## theta-alumina [C2/m, No. 12], Vac_O–Vac_O pair
hybrid DFT (HSE06) results
remark: v_O–v_O(+4) is lower with its parts further apart; v_O–v_O(+4) may not be converged
pairing energy (Vac_O[2+] + Vac_O[2+] → (Vac_O–Vac_O)[4+], positive means attraction): -1.34 eV

## rhombohedral perovskite lanthanum aluminate, Vac_O–Hf_Al pair
hybrid DFT (HSE06) results
pairing energy (EF at the CBM, positive means attraction): 0.79 eV
pairing energy (neutral pair from neutral constituents, positive means attraction): 0.51 eV

## monoclinic zirconia, Sr_Zr–Cl_O pair
hybrid DFT (HSE06) results
pairing energy (EF at midgap, positive means attraction): 1.04 eV
pairing energy (EF at the CBM, positive means attraction): 0.71 eV

## diamond (carbon), As_C–As_C pair
DFT (r2SCAN) results
pairing energy (As_C[0] + As_C[+] → (As_C–As_C)[+], positive means attraction): -1.74 eV

## zircon (ZrSiO4), La_Zr–La_Zr pair
PBE0 results
pairing energy (La_Zr[-] + La_Zr[-] → (La_Zr–La_Zr)[2-], positive means attraction): -0.26 eV

## β-Ga2O3 [C2/m], vacancy of O next to a vacancy of O
PBE0 results
pairing energy (Vac_O[0] + Vac_O[2+] → (Vac_O–Vac_O)[2+], positive means attraction): 0.51 eV
pairing energy (Vac_O[0] + Vac_O[0] → (Vac_O–Vac_O)[0], positive means attraction): 0.14 eV

## monoclinic hafnium oxide, C_O–Ba_Hf pair
hybrid DFT (HSE06) results
remark: the host may rearrange around Ba_Hf–C_O(+6); Ba_Hf–C_O(+6) may not be converged; the host may rearrange around Ba_Hf(0); the host may rearrange around C_O(+6); C_O(+6) may not be converged
pairing energy (Ba_Hf[0] + C_O[6+] → (Ba_Hf–C_O)[6+], positive means attraction): 1.89 eV

## alpha-quartz silica [P3221, No. 154], Al_Si–Al_Si pair
hybrid DFT (HSE06) results
pairing energy (neutral pair from neutral constituents, positive means attraction): 0.50 eV

## 2H-molybdenum disulfide [P63/mmc, No. 194], H_i–Ti_Mo pair
DFT (r2SCAN) results
pairing energy (Ti_Mo[2-] + H_i[+] → (Ti_Mo–H_i)[-], positive means attraction): 1.18 eV

## diamond-cubic germanium, Ga_Ge–Ga_Ge pair
hybrid DFT (HSE06) results
pairing energy (EF at the VBM, positive means attraction): -0.27 eV
pairing energy (neutral pair from neutral constituents, positive means attraction): -0.27 eV